{"formula": "hexagonal beryllium", "sg": "P6_3/mmc", "xc": "DFT-PBEsol", "density of states N(E) averaged over approximately EF ± 0.2 eV [states/eV per atom]": 0.058, "Drude plasma energy ħω_p averaged over directions [eV]": 5.703, "Drude plasma frequency for light polarized in the basal plane [eV]": 6.111, "intraband plasma frequency ωp (E ∥ c) [eV]": 4.785, "direction-averaged ρλ [10⁻¹⁶ Ω m²]": 19.14, "resistivity–mean free path product in the basal plane [10⁻¹⁶ Ω m²]": 17.05}
{"formula": "rhombohedral ZrWTi2C4", "sg": "R-3m", "case": "-3% biaxial strain in the (0001) plane", "xc": "DFT-r2SCAN", "density of states N(E) averaged over approximately EF ± 0.2 eV [states/eV per atom]": 0.221, "strain energy Es [meV atom⁻¹]": 37.78, "average in-plane stress (tensile positive) [GPa]": -19.02}
{"formula": "GeSi3C3Sn", "sg": "P3m1", "case": "-0.8% uniaxial strain along [11-20]", "xc": "GFN1-xTB (tight binding)", "density of states N(E) averaged over approximately EF ± 0.2 eV [states/eV per atom]": 0.075, "strain energy Es [meV atom⁻¹]": 0.684, "σ_uniaxial (tensile > 0) [GPa]": -1.679}
{"formula": "cubic CaBi3", "sg": "Pm-3m", "case": "on the lattice of BaBi3", "xc": "DFT-PBEsol", "remark": "doubtful", "density of states N(E) averaged over approximately EF ± 0.2 eV [states/eV per atom]": 0.476, "mean Fermi velocity ⟨vF⟩ [10⁵ m/s]": 9.319}